Calculated properties

At the BLYP level, ZrAgAl in P-6m2 shows an elastic tensor component C13 of 69.29 GPa, an elastic tensor component C33 of 127.4 GPa, an elastic tensor component C44 of 49.94 GPa, an isotropic Poisson ratio (VRH) of 0.292, an isotropic aggregate VP of 4.997 km/s and a transverse elastic wave velocity in the polycrystal of 2.708 km/s. According to GGA-PBEsol, CsGaNH in P3m1 has an elastic tensor component C13 of 22.42 GPa, an elastic tensor component C33 of 103.6 GPa, an elastic tensor component C44 of 35.74 GPa, an isotropic Poisson ratio (VRH) of 0.215, an isotropic aggregate VP of 4.718 km/s and a transverse elastic wave velocity in the polycrystal of 2.843 km/s. According to GGA-PBEsol, CoPbF6 in No. 148 has an elastic tensor component C13 of 8.30 GPa, an elastic tensor component C33 of 40.28 GPa, an elastic tensor component C44 of 29.83 GPa, a maximum site-projected spin moment of 2.780 μB, an isotropic Poisson ratio (VRH) of -0.061 and an isotropic aggregate VP of 2.465 km/s. At the GGA-PBEsol level, zinc titanium nitride in No. 122 shows an elastic tensor component C13 of 149.8 GPa, an elastic tensor component C33 of 228.6 GPa, an elastic tensor component C44 of 80.22 GPa, an isotropic Poisson ratio (VRH) of 0.348, an isotropic aggregate VP of 7.080 km/s and a transverse elastic wave velocity in the polycrystal of 3.416 km/s. At the GGA-PBEsol level, Zn5Ga2S8 in No. 119 shows an elastic tensor component C13 of 52.08 GPa, an elastic tensor component C33 of 91.01 GPa, an elastic tensor component C44 of 47.10 GPa, an isotropic Poisson ratio (VRH) of 0.281, an isotropic aggregate VP of 5.151 km/s and a transverse elastic wave velocity in the polycrystal of 2.843 km/s. According to GGA-PBEsol, Ba2AuCu in No. 160 has an elastic tensor component C13 of 8.51 GPa, an elastic tensor component C33 of 21.74 GPa, an elastic tensor component C44 of 4.53 GPa, an isotropic Poisson ratio (VRH) of 0.314, an isotropic aggregate VP of 2.225 km/s and a transverse elastic wave velocity in the polycrystal of 1.158 km/s. According to HISS, Li2RaPbSe4 in No. 121 has an elastic tensor component C13 of 22.55 GPa, an elastic tensor component C33 of 41.05 GPa, an elastic tensor component C44 of 16.38 GPa, an isotropic Poisson ratio (VRH) of 0.288, an isotropic aggregate VP of 3.149 km/s and a transverse elastic wave velocity in the polycrystal of 1.717 km/s. According to GGA-PBEsol, Na2CdSTe in P3m1 has an elastic tensor component C13 of 16.25 GPa, an elastic tensor component C33 of 33.66 GPa, an elastic tensor component C44 of 14.38 GPa, an isotropic Poisson ratio (VRH) of 0.286, an isotropic aggregate VP of 3.374 km/s and a transverse elastic wave velocity in the polycrystal of 1.846 km/s. At the GGA-PBEsol level, MnPd5P in No. 123 shows an elastic tensor component C13 of 133.1 GPa, an elastic tensor component C33 of 283.8 GPa, an elastic tensor component C44 of 66.82 GPa, a maximum site-projected spin moment of 4.021 μB, an isotropic Poisson ratio (VRH) of 0.331 and an isotropic aggregate VP of 5.289 km/s. At the SG4 level, ordered Ba3Mg0.5Zn0.5Se4 in No. 155 shows an elastic tensor component C13 of 18.88 GPa, an elastic tensor component C33 of 68.49 GPa, an elastic tensor component C44 of 15.98 GPa, an isotropic Poisson ratio (VRH) of 0.270, an isotropic aggregate VP of 3.592 km/s and a transverse elastic wave velocity in the polycrystal of 2.016 km/s. According to GGA-PBEsol, SrAgSCl in No. 129 has an elastic tensor component C13 of 36.35 GPa, an elastic tensor component C33 of 66.91 GPa and an elastic tensor component C44 of 18.10 GPa. At the GGA-PBEsol level, RbLiZnO2 in No. 156 shows an elastic tensor component C13 of 38.63 GPa, an elastic tensor component C33 of 154.7 GPa, an elastic tensor component C44 of 39.22 GPa, an isotropic Poisson ratio (VRH) of 0.256, an isotropic aggregate VP of 5.248 km/s and a transverse elastic wave velocity in the polycrystal of 3.005 km/s.